When RTP (TiRbPO5) is calculated with r²SCAN (remark: without LO-TO splitting), the top optical phonon is 1117 cm⁻¹.

When Al4HfC5 in R-3m is calculated with SevenNet-l3i5 (machine-learned potential) (remark: without LO-TO splitting), the top optical phonon is 699 cm⁻¹.